DFT results

compound  space group  case  functional  theoretical energy of the lowest unoccupied state relative to the highest occupied state [eV]
Ge4STe3  Pm, monoclinic  In_Ge center (site 3 of 4), under +4.5% of biaxial strain in the (010) plane ({11-20} on the underlying hexagonal axes), 6.25% In  LDA  0.000
Au2P3  C2/m, monoclinic  -  HSE06  0.091